Computed values

TASK gives an O vacancy near the a-Al2O3/ZnO(11-20) interface (within a-Al2O3, 4.2 Å beyond interface 2, first shell of 3 Al) (remark: one site in one model; a metastable level in HSE06; the same calculation in HSE06 missed its lab check) an E_t − E_v (+1/0), ZnO of 2.02 eV.